Calculated properties

Within PET-OMat-S (machine-learned potential), Nb4TaZrN6 in C2/m, #12 is found to have a lowest zone-center optical phonon frequency (negative if imaginary) of -34.36 cm-1.

Within PET-OMat-S (machine-learned potential), RuNiAl2 in P4/mmm (-3% biaxial strain in the (001) plane, other dimensions held) is found to have a lowest zone-center optical phonon frequency (negative if imaginary) of 184.0 cm-1.

Ni3Co5Ge4 in Pmm2, #25 was studied in SevenNet-l3i5 (machine-learned potential) (remark: doubtful: it relaxed to a cell whose proportions differ from the given one's by over 8%), where its lowest zone-center optical phonon frequency (negative if imaginary) equals -91.79 cm-1.

FeRuSc2O6 in R3, #146 was studied in PET-OMat-S (machine-learned potential), where its lowest zone-center optical phonon frequency (negative if imaginary) equals 171.1 cm-1.

MoCrCSi in R3m, #160 was studied in SevenNet-l3i5 (machine-learned potential), where its lowest zone-center optical phonon frequency (negative if imaginary) equals 108.6 cm-1.

Within GGA-PBE, ordered MgS0.5Te0.5 in P3m1, #156 is found to have a lowest zone-center optical phonon frequency (negative if imaginary) of 63.19 cm-1.

Li3Sb in Fm-3m was studied in GGA-PBEsol, where its lowest zone-center optical phonon frequency (negative if imaginary) equals 179.3 cm-1.

Within GGA-PBE, ThCr2Si2-type Pd2LaAs2 (-2% biaxial strain in the (001) plane) is found to have a lowest zone-center optical phonon frequency (negative if imaginary) of 60.97 cm-1.

In experiments on MgO (Fm-3m) at ambient pressure, the electronic permittivity is 2.95 (table mostly at 300 K) and the refractive index is 1.74 (at 589 nm). B4 magnesium oxide (at 6 GPa) was studied in GGA-PBEsol, where its lowest zone-center optical phonon frequency (negative if imaginary) equals 295.4 cm-1, its direction-averaged optical dielectric constant equals 2.963, its mean long-wavelength refractive index equals 1.721 and its extraordinary minus ordinary refractive index equals 0.000.

SnC3Si in R3m, #160 was studied in PET-MAD-S 1.6 (machine-learned potential), where its lowest zone-center optical phonon frequency (negative if imaginary) equals 76.00 cm-1.

GaInAlN3 in C2/m was studied in GGA-PBEsol, where its lowest zone-center optical phonon frequency (negative if imaginary) equals 111.8 cm-1, its direction-averaged optical dielectric constant equals 7.685 and its mean long-wavelength refractive index equals 2.772.

Within PET-OMAD-S (machine-learned potential), ordered InSb0.25As0.75 in P-43m, #215 is found to have a lowest zone-center optical phonon frequency (negative if imaginary) of 47.17 cm-1.

Zr2SrCaO6 in Cmmm, #65 was studied in rigid-ion Morse (force field), where its lowest zone-center optical phonon frequency (negative if imaginary) equals -45.41 cm-1.

Ag (silver) in P6/mmm, #191 was studied in GGA-PBEsol, where its lowest zone-center optical phonon frequency (negative if imaginary) equals -54.40 cm-1.

Within CHGNet 0.3.0 (machine-learned potential), ordered ZnSe0.5S0.5 in P-4m2, #115 (+2% biaxial strain in the (001) plane, other dimensions held) is found to have a lowest zone-center optical phonon frequency (negative if imaginary) of 98.11 cm-1.

When GaN (P63mc) is measured, the electronic permittivity is 5.3 and the refractive index is 2.33. Within GGA-PBEsol, wurtzite gallium nitride is found to have a lowest zone-center optical phonon frequency (negative if imaginary) of 137.9 cm-1, a direction-averaged optical dielectric constant of 5.835 and a mean long-wavelength refractive index of 2.416.